Calculated properties

Calculations on a Pb-for-Zr substitution in HfZrO₄ [P2₁] (ordered alloy) with r²SCAN with HSE06 band edges (remark: such peaks were too low in GaN) yield a peak emission energy Eem for electron capture at charge -1 (if radiative) of 1.95 eV.